amorphous SiO2 with 4.1×10¹⁴ OH/cm², (ethylcyclopentadienyl)(pyrrolyl)ruthenium adsorbed on a full inhibitor layer of acetic acid (bound by AcOH + OH* → C2H3O2* + H2O; 3.4 per nm²), less one molecule per cell,, simulation cell cross-section 1.45 nm²
functional: transition-state theory on HSE06-D3(BJ)//r2SCAN+rVV10
remark: not checked against measurements; one patch of a glass that a learned potential made; the slab has a lower form; with estimated vibrations
Arrhenius activation energy of molecular desorption (250 °C): 1.03 eV
log10 of the rate constant of molecular desorption in s⁻¹ (150 °C): 5.7
log10 of the rate constant of molecular desorption in s⁻¹ (250 °C): 8.1
log10 of the rate constant of molecular desorption in s⁻¹ (350 °C): 9.6